First-principles data

| crystal | symmetry | system | theory | remark | surface energy γ [J/m²] | experiment |
|---|---|---|---|---|---|---|
| IrBi2 | C2/m | (110) slab, film 7.8 angstroms in thickness | vdW-DF | doubtful: it includes the strain energy of another functional's geometry | 0.8 | - |
| TlCu3S2 | C2/m | (100) slab, film 13.3 angstroms in thickness | HSE06 hybrid DFT | doubtful: it includes the strain energy of another functional's geometry | 0.4 | - |
| Zr2CuSi4 | Cmcm | (001) slab, film 3.7 angstroms in thickness | DFT-LDA | doubtful: it includes the strain energy of another functional's geometry | 1.8 | - |
| baryte-type cesium permanganate | - | (001) slab, film 7.9 angstroms in thickness | r2SCAN meta-GGA | - | 0.1 | - |
| SrAu2Ge2 | P4/nmm | (110) surface, 4.4 Å film | r2SCAN meta-GGA | - | 0.7 | - |
| InSn5 | Cmmm | (010) slab, film 14.4 angstroms in thickness | HSE06 hybrid DFT | doubtful: it includes the strain energy of another functional's geometry | 0.4 | - |
| Ru2CoCuAl2 | P4/mmm | (101) slab, film 8.3 angstroms in thickness | SevenNet-0 (machine-learned potential) | - | 2.3 | - |
| HfZrZn4 | Immm | (100) slab, film 4.3 angstroms in thickness | DFT (PBEsol) | - | 1.7 | - |
| Mg2Cd3STe4 | Imm2 | (100) surface, 6.7 Å film | HSE06 hybrid DFT | - | 0.3 | - |
| Ti3Cu2Ga | P4/mmm | (101) slab, film 10.8 angstroms in thickness | PET-MAD-S 1.6 (machine-learned potential) | - | 2.1 | - |
| YGe | I41/amd | (001) surface, 10.6 Å film | PET-MAD-S 1.6 (machine-learned potential) | - | 1.0 | - |
| NbRuCo | P63/mmc | (11-20) surface, 8.4 Å film | DFT (PBEsol) | - | 2.7 | - |
| KTaO3 (potassium tantalate) | R-3 | (10-11) slab, film 13.6 angstroms in thickness | optB86b-vdW | doubtful: it includes the strain energy of another functional's geometry | 0.7 | - |
| FeB (iron monoboride) | Cmcm | (100) slab, film 5.7 angstroms in thickness | DFT (PBEsol) | - | 3.6 | - |
| V2AlC (vanadium aluminum carbide) | R3m | (11-20) slab, film 8.6 angstroms in thickness | DFT (PBEsol) | - | 3.2 | - |
| MnSbS2Cl | Pnma | (010) slab, film 7.5 angstroms in thickness | r2SCAN meta-GGA | not the ground state | 0.3 | - |
| Ag4Cu5 | P-1 | (001) slab, film 11.6 angstroms in thickness | HSE06 hybrid DFT | doubtful: it includes the strain energy of another functional's geometry | 1.0 | - |
| Pd5Au2Te | I4/mmm | (100) slab, film 10.2 angstroms in thickness | HSE06 hybrid DFT | doubtful: it includes the strain energy of another functional's geometry | 1.1 | - |
| IrZn2Ge | P63/mmc | (0001) surface, 4.1 Å film | rev-vdW-DF2 | doubtful: it includes the strain energy of another functional's geometry | 1.4 | - |
| rock-salt sodium chloride | Fm-3m | (001) slab, film 14.0 angstroms in thickness | r2SCAN meta-GGA | - | 0.2 | surface energy = 0.3 J/m² ((001) face, extrapolated to 0 K, cleavage or contact angle) |
| CoPt2Ni4 | R3m | (11-20) slab, film 6.5 angstroms in thickness | BEEF-vdW | doubtful: it includes the strain energy of another functional's geometry | 1.9 | - |
| La2Rh2Pd | P4/mbm | (100) slab, film 7.4 angstroms in thickness | r2SCAN+SOC | doubtful: it includes the strain energy of another functional's geometry | 1.2 | - |
| BaLa2Pt | R-3m | (11-20) slab, film 6.3 angstroms in thickness | DFT (PBEsol) | - | 0.7 | - |
| InSnI3 | C2/m | (110) slab, film 4.3 angstroms in thickness | MACE-MPA-0+D3(BJ) (machine-learned potential) | - | 0.2 | - |